Computed values

| Crystal | Space group | Method | Remark | Energy of formation [eV per atom] |
|---|---|---|---|---|
| ordered Sn0.875Si0.125 | P3m1, No. 156 | r²SCAN+D3(BJ) | doubtful: it includes the strain energy of another functional's geometry | 0.08 |
| InSc2N3 | I4/mmm, No. 139 | r²SCAN | doubtful: it includes the strain energy of another functional's geometry | -1.42 |
| NbV2TiSe8 | Cmm2, No. 35 | PBEsol | - | -0.69 |
| Ti2Nb3Si3 | P63/mcm, No. 193 | r²SCAN | - | -0.71 |